Compound  Case  Theory  Remark  Contribution of the assigned motion to the band [%]
α-cristobalite SiO2(101) with 4.9 NH2 per nm²  band of the umbrella of CH3 bonded to C (3 modes per cell) at the reacting site after the step N-H* + Hf(NEtMe)4 → N-Hf(NEtMe)3* + HNEtMe, 1.6 nm² cell  r²SCAN+rVV10  one of several forms of this termination; the product may have lower forms  75